At the the RPA on the spins' coupling (on r2SCAN+U's orbitals) level, monoclinic CoC<sub>4</sub>H<sub>2</sub>O<sub>4</sub>·3H<sub>2</sub>O (Cc, monoclinic) (remark: too small to rank the orders) shows a RPA energy difference ΔE = E(AFM) − E(FM) of 0.0 meV per magnetic atom.
According to r2SCAN+rVV10, zinc-blende magnesium sulfide has a magnetic moment per atom of 0.00 μB per atom.
According to PBEsol+DMFT at 600 K with a fixed double counting, cubic V<sub>2</sub>MnNi (Fm-3m, cubic) (double counting: fixed, bands: pbesol, kelvin: 600) has a proportion of states on the magnetic ions at the poorer edge of the DMFT band gap, defined as 0 if the gap is absent or set by a broad band of 0.00 %.
At the r2SCAN+U level, monoclinic NaFeTi<sub>3</sub>O<sub>8</sub> (Cm, monoclinic) shows a formation energy from the elements of -2.86 eV atom⁻¹.
According to r2SCAN+rVV10, orthorhombic YAlSe<sub>3</sub> (Ama2, orthorhombic) has a calculated E<sub>gap</sub> of 2.27 eV.
At the DFT-r2SCAN level, Ir2Si3 (R-3c) shows a formation energy from the elements of -0.43 eV atom⁻¹.
According to the RPA on the spins' coupling (on r2SCAN+U's orbitals), orthorhombic SrV<sub>3</sub>O<sub>7</sub> (Pmmn, orthorhombic) has a RPA energy difference ΔE = E(AFM) − E(FM) of -9 meV per magnetic atom.
At the r2SCAN, harmonic level, L21 Cu<sub>2</sub>MnSn shows a r2SCAN-calculated lowest optical vibrational frequency at Γ (minus sign for imaginary modes) of 124 cm-1, a highest zone-centre mode frequency from r²SCAN, neglecting LO–TO splitting of 181 cm-1, a r2SCAN minimum phonon frequency ω<sub>min</sub> over cell-doubling modes (< 0 if imaginary) of -31 cm-1, a r2SCAN most negative phonon frequency (0 if no imaginary modes) of -31 cm-1 and a highest phonon frequency calculated with r2SCAN of 212 cm-1.